[TASK] Cs2Rb2OAt2 (space group I4/mmm): effective mass of electrons = 0.36 m_0
[BEEF-vdW] Pb₅SnTe₆ (space group C2/m, no. 12) (remark: doubtful): effective mass of electrons = 0.14 m_0
[GGA-PBEsol] InGa₄PAs₄ (space group Imm2, no. 44): effective mass of electrons = 0.03 m_0
[PBEsol+D3(BJ)] Sn3S4Se2 (space group C2/m) (remark: doubtful): effective mass of electrons = 0.36 m_0
[WC+SOC] CsRbAuP (space group Ama2): effective mass of electrons = 0.48 m_0
[BEEF-vdW] HfZrCl₄Br₄ (space group P2, no. 3) (remark: doubtful): effective mass of electrons = 4.21 m_0
[r²SCAN] In₂GaAl₂B₃P₈ (space group P222, no. 16): effective mass of electrons = 0.40 m_0
[r²SCAN] RaS₂ (space group C2/c, no. 15) (remark: doubtful): effective mass of electrons = 0.45 m_0
[r²SCAN] Ag₂InSbSe₄ (space group Aem2, no. 39): effective mass of electrons = 0.44 m_0
[WC] Y₂ScAg₃S₆ (space group P31m, no. 157) (remark: doubtful): effective mass of electrons = 1.06 m_0
[r²SCAN] Rb2MgSnTe4 (space group I-42m): effective mass of electrons = 0.44 m_0
[r²SCAN] In₃GaSe₄Te₄ (space group P1, no. 1): effective mass of electrons = 0.22 m_0